Crystal; Space group; System; Theory; Remark; Result
BiSbTe₃; P2/m, #10; As substitutional on Bi, alloy with ordered site occupancies; HSE06; -; "As–Te nearest-neighbour bond length for charge 0 2.72 Å; off-centre displacement of the As atom at charge 0 0.04 Å"
normal-density SiO₂ continuous random network generated by bond switching; -; one HCl molecule; transition-state theory on r2SCAN on r2SCAN+rVV10 geometries; "not checked against measurements; the glass is a bond-switching model; may hold only below about 10^5 Pa; uncertain by an order of magnitude or more; a real film may be far more permeable; in some cells the gas only turns or shifts at the saddle, or the top is approximate, as no saddle converged"; base-10 logarithm of the dilute-gas permeability P in mol/(m s Pa) at 25 °C, median across 5 cells -38.5
hydroxylated bixbyite In₂O₃(111), with 3.4 bridging OH per nm²; -; reaction O-H* + SiH2Cl2 → O-SiH2Cl* + HCl (first ligand exchange), simulation box cross-sectional area: 1.78 nm2; r2SCAN+rVV10; "this method missed its lab check on barriers; a higher saddle may lie on the way; other bonds change too; the saddle covers only part of the step"; largest energy rise from any state to any later state along the reaction coordinate, including product desorption 1.04 eV
m-HfO₂(001), aminated, with bridging NH₂ and bridging OH densities of 3.8 and 3.8 per nm² respectively; -; band of the symmetric N-H stretch of NH2 bonded to two Hf (3 modes per cell) at the reacting site before the step N-H* + HfCl4 → N-HfCl3* + HCl, computational cell 1.1 nm² in area; PBEsol; "not checked against measurements; rough, from few k-points"; IR intensity per cell summed over both in-plane directions 0.8 km/mol
reaction Rh(PF3)* → Rh* + PF3* on Al/Rh-terminated RhAl(110) precovered with 11.9 Al per nm²; -; slab area 1.01 × 10⁻¹⁴ cm² per cell; harmonic transition-state theory on r2SCAN+rVV10//rev-vdW-DF2; the same calculation in rev-vdW-DF2 missed its lab check on clean surfaces' barriers; "log₁₀ of the forward rate constant kf (s⁻¹) at 200 °C 3.8; log₁₀ of the forward rate constant kf (s⁻¹) at 300 °C 5.5; log₁₀ of the forward rate constant kf (s⁻¹) at 400 °C 6.7; log10 of the reverse rate constant in s⁻¹ at 300 °C, per site at unit coverages 9.8"
MoN; Pnma, #62; vacancy-mediated Rh diffusion, on the Mo site, paired with a V_Mo, axes b < c < a; PBEsol on r2SCAN geometries; "not checked against measurements; the perfect host can distort, which makes this less sure"; impurity–vacancy binding energy (positive if attractive) 0.32 eV
MoOI3 adsorbed on Mo/Si-terminated tetragonal MoSi2(110); -; -; r2SCAN+rVV10//rev-vdW-DF2; the same calculation in rev-vdW-DF2 missed its lab check; "Ead (negative = bound) -5.56 eV; reaction energy to form it from solid molybdenum and gaseous HI, H₂O and H₂ -6.39 eV"
Al diffusion along the Σ7 (21-30)[0001] symmetric tilt grain boundary in hcp Ru; -; -; PBEsol; the same calculation in r2SCAN missed its lab check; "diffusion activation energy along [0001], including any defect formation 2.60 eV; diffusion activation energy along [4-510], including any defect formation 3.68 eV"
interstitial W atom in amorphous hydrogenated silicon nitride, a-SiN:H, containing 20 at.% H; -; +2 charge state, Fermi level at the middle of the gap, averaged over supercells using the most stable site in each; r²SCAN; "not checked against measurements; the glass is a bond-switching model; the glass settled further in some cells"; "E_sol vs. bulk W 4.46 eV; solution energy referenced to the isolated W atom -3.47 eV"
amorphous Ga-Zn oxide (Ga:Zn = 5:1); -; "Ga atom (bonded to 5 O; to 4 O without the defect; 2.32 Å from the defect) at interstitial H (charge +1; as a hydroxyl; nearest metals Ga at 2.3 Å, Ga at 2.3 Å, Ga at 2.5 Å, Ga at 3.3 Å and Ga at 3.3 Å)"; r²SCAN; "such values missed their lab check; a learned potential made the glass"; "C_Q(⁷¹Ga) 15.8 MHz; electric field gradient asymmetry parameter 0.82"
vacancy-compensated Gd-doped Pca2₁ HfO₂, Gd on 12.5% of cation sites and vacancies on 3.12% of O sites; -; (111) film, εxx = εyy = -2%, single SQS cell (Hf₂₈Gd₄O₆₂); r2SCAN+rVV10; -; average anion off-centring along the polar direction, relative to the fluorite sites 0.243 Å
fluorite CaF₂; -; Y substitutional on Ca next to an O substitutional on F, defect charge 0, point group C3v; RPBE at r2SCAN's lattice; -; O–Y bond length at the defect 2.096 Å
CMo; P-6m2, #187; Ag interstitial defect; r²SCAN; "not checked against measurements; it pushes an atom of C off its site"; E_sol(Ag) vs. bulk Ag 11.61 eV
gas-phase protolysis MoO2(acac)2 + (CH3)3CNH2 → MoO2((CH3)3CNH)(acac) + Hacac; -; Hacac: acetylacetone (enol), acac: acetylacetonate; transition-state theory with Eckart tunneling on PW6B95-D3(BJ)//ωB97X-D3(BJ); the same calculation in ωB97M-V missed its lab check on rates; "log₁₀ of the second-order rate constant (cm³ molecule⁻¹ s⁻¹) in the infinite-pressure limit at 100 °C -19.2; log₁₀ of the second-order rate constant (cm³ molecule⁻¹ s⁻¹) in the infinite-pressure limit at 200 °C -18.6; log₁₀ of the second-order rate constant (cm³ molecule⁻¹ s⁻¹) in the infinite-pressure limit at 300 °C -18.2; log₁₀ of the second-order rate constant (cm³ molecule⁻¹ s⁻¹) in the infinite-pressure limit at 400 °C -17.9"
Cl diffusion along the Σ11 [1-10] symmetric tilt boundary with a (113) boundary plane in fcc Cu; -; -; RPBE; the same calculation in r2SCAN missed its lab check; "diffusion barrier of the Cl_CuV_Cu pair along [1-10] 0.89 eV; diffusion barrier of the Cl_CuV_Cu pair along [33-2] 1.09 eV; Em(Cl_i) along [1-10], interstitial or interstitialcy 0.35 eV; Em(Cl_i) along [33-2], interstitial or interstitialcy 0.82 eV"
the aqueous cleavage of the Al-O bond of AlF2(H2O)-OAl(OH)2(H2O) (a cluster model of Al2O3) by H2O2 (keeping its O-O bond); -; 3 further explicit waters, etchant at 1 mol/L, a path on which the metal first binds the new group; ωB97M-V/C-PCM//B3LYP-D4; "this method missed its lab check; includes the metal's uptake of water; the metal may hold too few waters; forms with a further bridge, which can be much lower, were left out"; G_rel of the product complex (25 °C, reference: infinitely separated reactants) -14.0 kJ mol⁻¹